Simulation summary

formula; symmetry; method; result
orthorhombic I5RbTl4; #71; r2SCAN+rVV10; "field gradient Vzz (Rb) -1.19 ×10²¹ V/m²; field gradient's asymmetry (Rb) 0.89; quadrupole coupling size (Rb) 3.83 MHz; highest NQR line (Rb) 2.15 MHz"
tetragonal Au4CuSi; #123; DFT-r2SCAN; "field gradient Vzz (Cu) 0.43 ×10²¹ V/m²; field gradient's asymmetry (Cu) 0.00; quadrupole coupling size (Cu) 2.28 MHz; highest NQR line (Cu) 1.14 MHz; field gradient Vzz (Si) 0.28 ×10²¹ V/m²; field gradient's asymmetry (Si) 0.00"
orthorhombic Pd5Si3Sr2; #72; DFT-r2SCAN; "field gradient Vzz (Sr) 1.32 ×10²¹ V/m²; field gradient's asymmetry (Sr) 0.95; quadrupole coupling size (Sr) 9.73 MHz; highest NQR line (Sr) 1.50 MHz"
rhombohedral BaC2O6Zn; #148; DFT-r2SCAN; "field gradient Vzz (Ba) -0.84 ×10²¹ V/m²; field gradient's asymmetry (Ba) 0.00; quadrupole coupling size (Ba) 4.78 MHz; highest NQR line (Ba) 2.39 MHz; field gradient Vzz (Zn) 0.47 ×10²¹ V/m²; field gradient's asymmetry (Zn) 0.00"
orthorhombic Ni3Se2Te2V; #35; DFT-r2SCAN; "field gradient Vzz (V) 0.46 ×10²¹ V/m²; field gradient's asymmetry (V) 0.45; quadrupole coupling size (V) 0.583 MHz; highest NQR line (V) 0.122 MHz; field gradient Vzz (Te) -15.2 ×10²¹ V/m²; field gradient's asymmetry (Te) 0.18"
tetragonal Al8CuSc2; #123; DFT-r2SCAN; "field gradient Vzz (Sc) -0.33 ×10²¹ V/m²; field gradient's asymmetry (Sc) 0.00; quadrupole coupling size (Sc) 1.74 MHz; highest NQR line (Sc) 0.373 MHz; field gradient Vzz (Cu) 0.82 ×10²¹ V/m²; field gradient's asymmetry (Cu) 0.00"
monoclinic As3S6Sc; #11; r2SCAN+rVV10; "field gradient Vzz (Sc) 1.07 ×10²¹ V/m²; field gradient's asymmetry (Sc) 0.13; quadrupole coupling size (Sc) 5.67 MHz; highest NQR line (Sc) 1.21 MHz"
monoclinic Sc2Se6SnTl2; #12; r2SCAN+rVV10; "field gradient Vzz (Tl) -8.84 ×10²¹ V/m²; field gradient's asymmetry (Tl) 0.11; field gradient Vzz (Sc) -0.33 ×10²¹ V/m²; field gradient's asymmetry (Sc) 0.05; quadrupole coupling size (Sc) 1.76 MHz; highest NQR line (Sc) 0.376 MHz"
Rb3Na2GaF9; P-3m1; DFT-r2SCAN; "field gradient Vzz (Na) -0.23 ×10²¹ V/m²; field gradient's asymmetry (Na) 0.00; quadrupole coupling size (Na) 0.590 MHz; highest NQR line (Na) 0.295 MHz; field gradient Vzz (Ga) 0.00 ×10²¹ V/m²"
tetragonal Ag4CaIn4; #87; DFT-r2SCAN; "field gradient Vzz (Ca) -2.17 ×10²¹ V/m²; field gradient's asymmetry (Ca) 0.00; quadrupole coupling size (Ca) 2.14 MHz; highest NQR line (Ca) 0.459 MHz; field gradient Vzz (Ag) -4.20 ×10²¹ V/m²; field gradient's asymmetry (Ag) 0.05"
V3MoB4; Pmm2; DFT-r2SCAN; "field gradient Vzz (Mo) 2.46 ×10²¹ V/m²; field gradient's asymmetry (Mo) 0.37; quadrupole coupling size (Mo) 1.31 MHz; highest NQR line (Mo) 0.382 MHz"
antifluorite Br6IrK2; -; r2SCAN+rVV10; "field gradient Vzz (K) 0.00 ×10²¹ V/m²; field gradient Vzz (Ir) 0.00 ×10²¹ V/m²; field gradient Vzz (Br) 41.6 ×10²¹ V/m²; field gradient's asymmetry (Br) 0.00; quadrupole coupling size (Br) 310 MHz; highest NQR line (Br) 155 MHz"